Computed values

[PBEsol] Ti3Mn2Fe [P4/mmm], -1.5% biaxial strain in the (001) plane: lattice constant a = 2.889 Å, lattice constant c = 8.896 Å, density = 6.919 g/cm³, mean distance to the nearest neighbour = 2.522 Å, shortest distance from Fe to its first shell of neighbours = 2.522 Å, longest distance from Fe to its first shell of neighbours = 2.522 Å